Computed values

We ran r2SCAN ΔSCF on r2SCAN+rVV10 geometries on a Ta atom (bonded to 5 Cl, and to N of the surface) of intact adsorbed TaCl5 on clean β-Si₃N₄(0001) surface (θ = 0.67 nm⁻²) (remark: not checked against measurements; the surface is metastable, as it has a lower form; partly dissociated, with a bond stretched by over 18%; less sure for a transition metal in a compound) and found that its initial-state contribution to the Ta 4f7/2 core-level shift relative to Ta bonded to 5 Cl in gas-phase TaCl₅ is 0.53 eV.